Computed values

Crystal, Space group, System, Functional, Remark, Result
Mg4RhNi, "P4/mmm, tetragonal", -, MS-PBEl, -, density of states within about 0.4 eV of the Fermi energy 0.401 states/eV per atom
Yb3Cu4Si4, C2/m, "As substituting for Si (6-fold site), 1 in 12", N12, -, density of states within about 0.4 eV of the Fermi energy 0.464 states/eV per atom
CaMg2LaAg4, "R-3m, rhombohedral", -, DFT-r2SCAN, -, density of states within about 0.4 eV of the Fermi energy 0.539 states/eV per atom
Hf4C2AsTe, P-6m2, "Zr substituting for Hf (site 1 of 2), 1 in 16", DFT-HSE06, -, density of states within about 0.4 eV of the Fermi energy 0.242 states/eV per atom
Ge3Si2C, "P3m1, trigonal", "neutral V_Ge defect (next to 3 Ge and 1 Si), supercell of 24 atoms", DFT-r2SCAN, doubtful, density of states within about 0.4 eV of the Fermi energy 0.239 states/eV per atom
WNbV2C3, "Cm, monoclinic", -, HSEsol, -, density of states within about 0.4 eV of the Fermi energy 0.410 states/eV per atom
RuCo5, "P-3m1, trigonal", "Ir_Co defect (site 4 of 5), 10% Ir doping", DFT-r2SCAN, -, density of states within about 0.4 eV of the Fermi energy 0.903 states/eV per atom; spin polarization near the Fermi level -43.39 %; total spin magnetic moment of the cell 16.58 Bohr magnetons; highest spin magnetic moment among all atomic sites 1.991 Bohr magnetons
Mg2ZrRh, "C2/m, monoclinic", -, DFT-r2SCAN, -, density of states within about 0.4 eV of the Fermi energy 0.520 states/eV per atom
TiMoMn4, "F-43m, cubic", -, DFT-HSE06, -, density of states within about 0.4 eV of the Fermi energy 0.839 states/eV per atom
Ti4Co7Ge6, "Im-3m, cubic", "Ni_Ti defect, 25% Ni doping", r²SCAN-L, -, density of states within about 0.4 eV of the Fermi energy 0.613 states/eV per atom
CaAg2GaS4, "I-42m, tetragonal", "O_S defect, site fraction 1/16", DFT-PBEsol, -, density of states within about 0.4 eV of the Fermi energy 0.226 states/eV per atom
NiAg7, "Fm-3m, cubic", "Mg_Ag defect (next to 12 Ag), site fraction 1/28", DFT-PBEsol, -, density of states within about 0.4 eV of the Fermi energy 0.368 states/eV per atom
RhPdBi4, "P4/mmm, tetragonal", -, DFT-HSE06, -, density of states within about 0.4 eV of the Fermi energy 0.375 states/eV per atom
NbSe2, P63/mmc, -, DFT (LDA), -, density of states within about 0.4 eV of the Fermi energy 0.617 states/eV per atom
Ta5Nb2C7, "R-3m, rhombohedral", -, r²SCAN+SOC, -, density of states within about 0.4 eV of the Fermi energy 0.312 states/eV per atom
LaPt2Zn2, "I4/mmm, tetragonal", "Au_Zn defect, site fraction 1/10", DFT-PBEsol, -, density of states within about 0.4 eV of the Fermi energy 0.441 states/eV per atom